Computed values

Cs2VAt5 (space group Fmm2) by r2SCAN+rVV10 -> unsigned on-site spin magnetic moment (V, w/ SOC) 2.15 Bohr magnetons
KMnCl3·2H2O (space group P-1) by r2SCAN+U -> formation enthalpy -1.47 eV atom⁻¹
Mn$_{6}$Ge$_{5}$ (space group C2/m, no. 12) by r2SCAN -> density of states at the Fermi energy 0.45 per eV per atom
Li$_{2}$PbNpCl$_{8}$ (space group P-1, no. 2) by r2SCAN+U -> Np local moment 2.87 Bohr magnetons